{"formula": "solid Ti(C11H23N2)2Cl2 (C11H23N2 has SMILES CCCCC(=NC(C)C)[N-]C(C)C)", "case": "molecular crystal, space group Pccn, 4 formula units per primitive cell", "xc": "rev-vdW-DF2", "crystal density [g/cm³]": 1.224, "smallest of the lattice parameters a, b and c [Å]": 10.847, "intermediate lattice parameter [Å]": 15.547, "longest lattice parameter [Å]": 15.620}
{"formula": "tetragonal (P42/nmc) Hf0.5Zr0.5O2 with C on 3.12% of the cation sites", "case": "stress-free, one quasi-random Zr16Hf15CO64 cell", "xc": "r2SCAN+rVV10", "remark": "the tetragonal cell is distorted, and is tetragonal only on average", "calculated density [g/cm³]": 8.004, "effective polar phonon frequency [cm⁻¹]": 242}
{"formula": "Pca2₁ ZrO2 with In on 12.5% and Ta on 12.5% of the cation sites", "case": "fully relaxed Zr24In4Ta4O64 supercell, one special quasi-random structure", "xc": "r2SCAN+rVV10", "calculated density [g/cm³]": 6.770, "effective polar phonon frequency [cm⁻¹]": 300}
{"formula": "tetragonal (P42/nmc) Hf0.5Zr0.5O2 doped with 12.5 at.% Si (cation basis)", "case": "fully relaxed Hf14Zr14Si4O64 supercell, one special quasi-random structure", "xc": "r2SCAN+rVV10", "remark": "the tetragonal cell is distorted, and is tetragonal only on average", "calculated density [g/cm³]": 7.713}
{"formula": "solid C5H10Si (SMILES C#C[Si](C)(C)C)", "case": "P21 molecular crystal, primitive cell of 6 formula units", "xc": "rev-vdW-DF2", "crystal density [g/cm³]": 0.966, "length of the crystallographic unique axis [Å]": 5.578, "Γ-point frequency of the lowest optical branch [cm⁻¹]": 26}
{"formula": "Pca2_1 ZrO2:(Al,Ga) with 3.12% Al and 3.12% Ga on the cation sublattice and 1.56% charge-compensating V_O on the O sublattice", "case": "fully relaxed Zr30AlGaO63 supercell, one special quasi-random structure", "xc": "r2SCAN+rVV10", "calculated density [g/cm³]": 5.920, "effective polar phonon frequency [cm⁻¹]": 278}
{"formula": "HfO2 in the monoclinic P21/c phase with cation-site fractions of 3.12% La and 3.12% Al and a compensating O-site vacancy fraction of 1.56%", "case": "fully relaxed Hf30LaAlO63 supercell, one special quasi-random structure", "xc": "r2SCAN+rVV10", "calculated density [g/cm³]": 9.861, "effective polar phonon frequency [cm⁻¹]": 334}
{"formula": "cubic ScAl3", "sg": "Pm-3m", "case": "random distribution of interstitial carbon, 2.9 defects per 100 lattice sites", "xc": "PBEsol", "theoretical density [g/cm³]": 3.09, "relative volume difference from the pristine crystal with the same number of sites (uncertain by 0.5 percentage points or more) [%]": 1.1}
{"formula": "polar Pca2₁ phase of HfO2 with 3.12 cat.% Te", "case": "fully relaxed Hf31TeO64 supercell, one special quasi-random structure", "xc": "r2SCAN+rVV10", "calculated density [g/cm³]": 10.427, "effective polar phonon frequency [cm⁻¹]": 306}
{"formula": "solid Ga(C9H19N2)2Cl (C9H19N2 has SMILES CCC(=NC(C)C)[N-]C(C)C)", "case": "molecular crystal, space group C2/c, 2 formula units per primitive cell, hypothetical packing copied from the Al analogue", "xc": "rev-vdW-DF2", "crystal density [g/cm³]": 1.262, "length of the crystallographic unique axis [Å]": 8.040}
{"formula": "wurtzite AlN co-doped with In (12.5% of cation sites) and Gd (12.5% of cation sites)", "case": "fully relaxed Al36In6Gd6N48 supercell, one special quasi-random structure", "xc": "r2SCAN+rVV10", "calculated density [g/cm³]": 4.808, "effective polar phonon frequency perpendicular to the c axis [cm⁻¹]": 580, "effective frequency of polar phonons polarised along c [cm⁻¹]": 514}
{"formula": "monoclinic (P21/c) ZrO2 with Nb on 12.5% of cation sites and N on 6.25% of anion sites", "case": "fully relaxed Zr28Nb4O60N4 supercell, one special quasi-random structure", "xc": "r2SCAN+rVV10", "calculated density [g/cm³]": 5.890, "effective polar phonon frequency [cm⁻¹]": 346}
{"formula": "tetragonal (P42/nmc) ZrO2 doped with 25 at.% Sn (cation basis)", "case": "fully relaxed Zr24Sn8O64 supercell, one special quasi-random structure", "xc": "r2SCAN+rVV10", "remark": "the tetragonal cell is distorted, and is tetragonal only on average", "calculated density [g/cm³]": 6.317, "effective polar phonon frequency [cm⁻¹]": 207}
{"formula": "solid C8H12Si (SMILES C=C[Si](C=C)(C=C)C=C)", "case": "molecular solid, Pbca (No. 61), 8 formula units per unit cell", "xc": "rev-vdW-DF2", "crystal density [g/cm³]": 1.041, "smallest of the lattice parameters a, b and c [Å]": 8.951, "intermediate lattice parameter [Å]": 9.715, "longest lattice parameter [Å]": 19.997, "Γ-point frequency of the lowest optical branch [cm⁻¹]": 13}
{"formula": "solid Ga2(dmae)2(Me)4", "case": "molecular crystal, space group Pna21, hypothetical packing copied from the In analogue", "xc": "rev-vdW-DF2", "crystal density [g/cm³]": 1.432, "smallest of the lattice parameters a, b and c [Å]": 10.095, "intermediate lattice parameter [Å]": 11.408, "longest lattice parameter [Å]": 15.134, "Γ-point frequency of the lowest optical branch [cm⁻¹]": 10}
{"formula": "monoclinic (P21/c) ZrO2 with Ge on 6.25% of cation sites, the dopants filling adjacent cation planes in turn, normal to the polar phase's b axis", "case": "Zr30Ge2O64 supercell, zero stress", "xc": "r2SCAN+rVV10", "calculated density [g/cm³]": 5.795, "effective polar phonon frequency [cm⁻¹]": 350}